Simulation summary

Compound	Space group	Method	Remark	net spin moment [μB per atom]
KNd(SO4)2	P-1, No. 2	r²SCAN+rVV10	4f moments left out	0.0
RbPdCl3	Pm-3m, No. 221	r²SCAN+rVV10	-	0.0
silver plumbite (Ag2PbO2)	C2/c, No. 15	r²SCAN+rVV10	-	0.0
Ba4PI4F	I222, No. 23	r²SCAN+rVV10	-	0.0